crystal  system  functional  remark  E_B(Ni 2p3/2) − E_B(substrate Ni 2p3/2) [eV]
bare Ni(111) slab  surface Ni atom (bonded to H and 9 Ni; level with the adsorbate-free surface's top heavy atom; one of 2 alike) beside the adsorbed product of the step NH3 → NH2* + H* (NH3 dissociates at a bond to H), coverage 1.20 per nm²  RPBE ΔSCF on r2SCAN+rVV10 geometries  the product may have lower forms; about the mean of a spin-split line  -0.21